First-principles data

diamond cubic Si (Fd-3m), Au on Si's site next to Ga on Si's site, charge -1, spin 1/2, about Cs symmetry, nucleus: Ga with 3 Si at 2.39 Å and 1 Au at 2.65 Å, part of the defect, 3.89 Å from the atom with the most spin | PBEsol on HSE06 geometries | integrated spin magnetization in the atom's Voronoi volume: 0.015 electrons